At the a mean-field microkinetic model on r²SCAN+rVV10//rev-vdW-DF2 (worse than guessing on published processes) level, Ir growth on Ir(211) by thermal ALD with alternating Ir(CH2CHCHCH2)Cp and HCOOH pulses (doses: 10 Pa for 2 s then 100 Pa for 10 s, with 5 s purges) (remark: this model missed its lab check; every site acts as a step edge in the model; the precursor already loosens a ligand as it lands; the model has no sink for the precursor's carbon, so any that stays limits growth; no growth of Ir, with solid C favoured; that may be false, as this functional puts deposition too far uphill) shows a net Ir deposition per ALD cycle at 200 °C of 0.00 atoms/nm² and a net Ir deposition per ALD cycle at 300 °C of 0.00 atoms/nm². According to a mean-field microkinetic model on optB88-vdW//rev-vdW-DF2 (worse than guessing on published processes), IrSi growth on the Si-terminated IrSi(011) surface (indexed with b < a < c) by thermal ALD with sequential pulses of Ir(Me-amd)(CO)2 and then SiH3CH3 (doses: 10 Pa for 2 s then 100 Pa for 10 s, with 5 s purges, Me-amd: N,N'-dimethylacetamidinate) (remark: this model missed its lab check; growth from the precursor alone may be false; the precursor already loosens a ligand as it lands; the model has no sink for the precursor's carbon, so any that stays limits growth; unlimited, CVD-like growth from an endless supply of gas, with solid C favoured; may be a numerical spike) has a net Ir deposition per ALD cycle at 200 °C of 4.9 atoms/nm² and a net Si deposition per ALD cycle at 200 °C of 3.6 atoms/nm².